1. Sr4MgZnSb4 in Cm, +1.5% biaxial strain in the (001) plane, other dimensions held: r2SCAN meta-GGA conduction-band effective mass 0.31 m_e
2. zinc blende cadmium(II) sulfide in F4̄3m, uniaxial strain ε = +1% along [110]: optB88-vdW conduction-band effective mass 0.10 m_e; vs experiment: unstrained CdS (P63mc): electron mass 0.204 m_e
3. FeNb₂S₆ in Cm, uniaxial strain ε = +0.8% along [010]: HSE06+D3 (remark: doubtful) conduction-band effective mass 0.82 m_e
4. SiGeO₄ in P2₁/c: r2SCAN meta-GGA conduction-band effective mass 0.38 m_e
5. C4H7I2NTe2 in Cc, +1.2% uniaxial strain along [001]: r2SCAN meta-GGA (remark: doubtful) conduction-band effective mass 2.61 m_e
6. Ge2ZnO3 in P21/m: HSE06 hybrid DFT (remark: doubtful) conduction-band effective mass 1.82 m_e
7. B3 beryllium sulphide, (001)-plane biaxial strain: -1%: r2SCAN meta-GGA conduction-band effective mass 0.36 m_e
8. C₇H₄NiO₂S₇ in C2/c, at a pressure of 2 GPa: rVV10 conduction-band effective mass 2.62 m_e
9. AsNS₂Cl₆ in Immm, constrained to the SbNS₂Cl₆ lattice: rev-vdW-DF2 conduction-band effective mass 0.60 m_e
10. Sr₂PbH₈ in C2/m: r2SCAN meta-GGA conduction-band effective mass 0.67 m_e
11. Pb3O4 in Pbam, -0.5% uniaxial strain along [100]: HSEsol+SOC conduction-band effective mass 0.45 m_e
12. AgBi₃O₆ in P2/m, constrained to the CuBi₃O₆ lattice: MGGAC (remark: doubtful) conduction-band effective mass 1.25 m_e
13. GaAl₃P₂Sb₂ in Amm2, [001] axis strained by -3%, remaining dimensions unchanged: r2SCAN+D3(BJ) conduction-band effective mass 0.23 m_e
14. C₅H₈S₃ in C2/c: rVV10 conduction-band effective mass 2.47 m_e
15. PdO₂F₂ in P1̄: DFT-LDA conduction-band effective mass 1.94 m_e
16. SrPb₅Te₆ in C2/m: DFT (PBEsol) conduction-band effective mass 0.15 m_e